First-principles data

Calculations on Hf₄GeC₂ in No. 63 with r2SCAN yield a net magnetization of 0.00 μ_B/atom. Calculations on helium in an interstitial position (Heᵢ) in Co₃Ni in No. 194 with r2SCAN yield a binding energy of a single interstitial He atom of -4.67 eV, a relaxation volume of one He interstitial of 9.0 Å3 and a change in total magnetic moment of the cell on adding one He atom of 1.15 μB.